{"formula": "NaLiHg", "sg": "P-6m2", "xc": "DFT-PBE", "elastic-constant Debye temperature TD [K]": 140.6}
{"formula": "Al5PAs4", "sg": "Cm", "xc": "PET-OMat-S+D3(BJ) (machine-learned potential)", "elastic-constant Debye temperature TD [K]": 401.1}
{"formula": "GeSi3O8", "sg": "C2", "xc": "DFT-PBE", "elastic-constant Debye temperature TD [K]": 468.8}
{"formula": "silver indium ditelluride (AgInTe2)", "sg": "R-3m", "measured": "AgInTe2 (I-42d): Debye temperature = 155.9 K (extrapolated to 0 K)", "xc": "PET-MAD-S 1.6 (machine-learned potential)", "elastic-constant Debye temperature TD [K]": 193.3}